DFT results

Compound, Case, Method, Result
wurtzite Al0.67Sc0.33N alloyed with La at 16.7% of the cation sites, "(0001) growth plane, -3% biaxial strain, disorder represented by a single quasi-random Al24Sc16La8N48 supercell", r2SCAN+rVV10, effective coordination number of Al 4.0; mean bond length of Al 1.911 Å; effective coordination number of Sc 4.0; mean bond length of Sc 2.090 Å; effective coordination number of La 4.0; mean bond length of La 2.348 Å
t-zirconia, W(Zr), DD-RSH-CAM, zero phonon line (hole capture at charge +1) 3.96 eV; relaxation energy (hole capture at charge +1) 1.23 eV; mean phonon energy (hole capture at charge +1) 76 meV; lower bound on the Huang Rhys factor (hole capture at charge +1) 16.2; classical barrier to nonradiative capture (hole capture at charge +1) 1.52 eV; emission peak if radiative (hole capture at charge +1) 2.73 eV